Computed values

ilmenite-type sodium metabismuthate by r2SCAN, of the electrons alone, at long wavelengths -> n 2.003, n_max − n_min 0.367